1. BInN$_2$ (space group I-42d): GGA-PBEsol Hill-averaged shear modulus G$_H$ 123.4 GPa, Young's modulus E in the Hill approximation 313.7 GPa, elastic constant C$_{11}$ 418.8 GPa, elastic constant C$_{12}$ 143.0 GPa, elastic constant C$_{13}$ 184.7 GPa